Calculated properties

ordered Hf<sub>0.5</sub>Zr<sub>0.5</sub>O<sub>2</sub> (space group Pc), point defect Vac<sub>Zr</sub>, polar orthorhombic phase, Hf and Zr in alternate (001) planes, charge -3, spin 1/2, about C1 symmetry, nucleus: Zr with 7 O at 2.03 to 2.28 Å, 3.2 Å from the atom with the most spin / PBEsol on HSE06 geometries (remark: this charge is never the stable one) / ⁹¹Zr quadrupole coupling constant C<sub>Q</sub> -20.3 MHz / Voronoi spin population of the atom -0.003 electrons